methylated amorphous SiO2 with 2.8 Si-CH3/nm² and 1.4 OH/nm² (model of SiOCH), reaction O-H* + MoOCl4 → O-MoCl4(OH)*, supercell area of 1.45 nm² | HSE06-D3(BJ)//r²SCAN+rVV10 (remark: r2SCAN+rVV10 missed its lab check on barriers; one patch of a glass that a learned potential made; the slab may have a lower form) | ΔE‡ (from the adsorbed state) 1.57 eV | transition-state energy referenced to the reactants at infinite separation 0.67 eV
fluorinated rutile TiO2(110), with 5.2 terminal F and 5.2 bridging F per nm², etch step *TiF2 + *O + HF(g) + HF(g) → *TiF2-F + *O-H + HF(g) (HF splitting its H-F bond over TiF2 and O, with a second HF as the proton's relay), at a site where one Ti atom starts bonded to O at 1.86, O at 1.90, O at 1.90, O at 2.02, F at 1.97, F at 1.97 Å, 1.15 nm² cell | ωB97M-V//r²SCAN+rVV10 (remark: not checked against measurements; sensitive to the slab's thickness; the surface is metastable, as it has a lower form) | ΔE‡ relative to the adsorbed state 1.31 eV | energy of the TS referenced to the separated reactants 0.73 eV | reverse barrier from the adsorbed products 0.51 eV
OH- and NH-terminated β-Si3N4(0001) (6.0 OH/nm², 6.0 NH/nm²), reaction C4H12NOSi* + H* → C4H13NOSi at a full inhibitor layer of bis(dimethylamino)dimethylsilane (bound by SiMe2(NMe2)2 + H* → SiC4H12N* + C2H7N; 2.0 per nm²), supercell area of 1.50 nm² | rev-vdW-DF2//r²SCAN+rVV10 (remark: r2SCAN+rVV10 missed its lab check on layers' densities and losses; the products lie above the transition state; the slab has a lower form) | activation barrier 2.47 eV
amorphous InGaZnO4 surface with 6.9 OH nm⁻², etch step *In + *OH + HF(g) → *In-F + H2O(g) (HF turning OH into H2O, with its F going to In), cell area 1.16 nm² | RPBE//r²SCAN+rVV10 (remark: not checked against measurements; a higher saddle may lie on the way; one patch of a glass that a learned potential made; the saddle covers only a later part of the step; the surface is metastable, as it has a lower form) | transition-state energy relative to the initial state of the path 0.02 eV | energy of the TS referenced to the separated reactants -0.79 eV | overall energy barrier, desorption included (largest energy rise from any state to any later state) 0.34 eV
Si(100)-(2×1), with one H on each dimer atom, reaction Si-H* + SiH3Cl → Si-SiH2Cl* + H2, 1.18 nm² cell | HSE06-D3(BJ)//r²SCAN+rVV10 (remark: r2SCAN+rVV10 missed its lab check on barriers) | ΔE‡ (from the adsorbed state) 2.03 eV | transition-state energy referenced to the reactants at infinite separation 1.64 eV
a-Ta2O5 with a surface OH coverage of 4.7 per nm², reaction O-H* + Ru(chd)(CO)3 → O-Ru(CO)3(chd·H)* (Ru(chd)(CO)3 = tricarbonyl(1,3-cyclohexadiene)ruthenium), supercell area of 1.27 nm² | ωB97M-V//r²SCAN+rVV10 (remark: r2SCAN+rVV10 missed its lab check on barriers; one patch of a glass that a learned potential made; the slab has a lower form) | ΔE‡ (from the adsorbed state) 1.31 eV | transition-state energy referenced to the reactants at infinite separation 0.16 eV
amorphous HfO2 with 6.7 OH per nm², reaction O-H* + HfCp(OMe)3 → O-Hf(OMe)3* + CpH (HfCp(OMe)3 = (cyclopentadienyl)trimethoxohafnium), 1.19 nm² cell | optB88-vdW//r²SCAN+rVV10 (remark: r2SCAN+rVV10 missed its lab check on barriers; one patch of a glass that a learned potential made) | ΔE‡ (from the adsorbed state) 1.03 eV | transition-state energy referenced to the reactants at infinite separation -1.64 eV
stepped Si(001)-(2×1) with rebonded SB steps, H-terminated except at the reaction site, reaction CH3* + H* → CH4(g) (recombinative desorption) at the two atoms of the upper terrace's last dimer (Ge-CH3 and Ge-H), surface supercell of 4.73 nm² | r²SCAN+rVV10 (remark: this method missed its lab check on barriers) | activation energy 2.36 eV | reverse barrier from the adsorbed products 1.42 eV
clean InP(110), reaction AsH2C(CH3)3(g) → AsHC(CH3)3* + H* (dissociative adsorption; AsHC(CH3)3 goes to the In atom and H to the P atom) at two bonded surface atoms (bare In and bare P), 1.47 nm² cell | r²SCAN+rVV10 (remark: this method missed its lab check on barriers) | transition-state energy above the adsorbed reactants 1.09 eV | E(TS) − E(separated reactants) 0.08 eV | E_a (reverse) 1.22 eV
pristine TiN(100), reaction [C6H4N3]* + MoCl5 → Cl* + [C6H4N3]MoCl4* at a full inhibitor layer of benzotriazole (bound by benzotriazole → C6H4N3* + ½ H2; 5.0 per nm²), supercell area of 1.78 nm² | r²SCAN+rVV10 (remark: not checked against measurements; a structure isn't fully relaxed; from a constrained structure, not a true saddle; its electronic state is in doubt; the adsorbed precursor is ionized, so this holds only at about one per cell) | ΔE‡ (from the adsorbed state) 6.15 eV
H-covered AlN(0001)-2×2 with N adatoms, reaction SiH4(g) + H* → SiH3* + H2(g) (exchange with a surface group; the molecule's H atom bonds to the surface group's H atom, and the rest of the molecule stays on the surface) at a surface N adatom, 1.00 nm² cell | r²SCAN+rVV10 (remark: not checked against measurements) | transition-state energy relative to the adsorbed state 2.66 eV | apparent barrier referenced to separated reactants 2.41 eV | overall activation energy, largest rise from any state to a later one, with desorption included 2.66 eV
bare (110) face of molybdenum, reaction C6H9* + H2 → hexyne + H* at a full inhibitor layer of 3-hexyne (bound by hexyne → C6H9* + ½ H2; 3.3 per nm²), supercell area of 1.54 nm² | optB88-vdW//r²SCAN+rVV10 (remark: r2SCAN+rVV10 missed its lab check on layers' densities and losses; a lower path may exist; the reference surface relaxed to a lower form; the saddle covers only part of the step; the saddle may be that of another motion; the top comes before the co-reactant splits) | ΔE‡ (from the adsorbed state) 0.50 eV | transition-state energy referenced to the reactants at infinite separation 0.49 eV
bare (111) face of copper, reaction RuO4 → RuO4* (between the inhibitors) at a full inhibitor layer of butylamine (bound by BuNH2 → C4H10N* + ½ H2; 6.1 per nm²), supercell area of 1.48 nm² | rev-vdW-DF2//r²SCAN+rVV10 (remark: not checked against measurements; the adsorbed precursor is ionized, so this holds only at about one per cell; the top may be a constrained point on the way into the layer) | ΔE‡ (from the adsorbed state) 1.77 eV
Br-terminated Ge(100)-(2×1) (one Br per dimer atom), etch step (*Ge)2GeBr2 + HBr(g) → (*Ge)GeBr3 + *GeH (HBr breaking the Ge-Ge back bond; once the site has reacted with 1 Br2), in-plane cell area of 1.28 nm² | r²SCAN+rVV10 (remark: this method missed its lab check on barriers; includes the strain of a crowded layer; one ligand starts as a bridge to another atom; other bonds change too) | intrinsic activation barrier (referenced to the adsorbed reactants) 2.11 eV | ΔE‡ measured from the separated reactants 1.91 eV | E_a (reverse) 0.37 eV
Co(0001) surface, no adsorbates or surface termination groups, reaction MoOCl4 → MoOCl3* + Cl* (dissociative adsorption), surface supercell of 0.84 nm² | rev-vdW-DF2//r²SCAN+rVV10 (remark: r2SCAN+rVV10 missed its lab check on barriers; a lower path may exist) | transition-state energy relative to the adsorbed state -0.01 eV | apparent barrier referenced to separated reactants -3.50 eV | energy barrier of the reverse step 0.38 eV | energetic span δE, max(E_j − E_i) with state j after state i 0.00 eV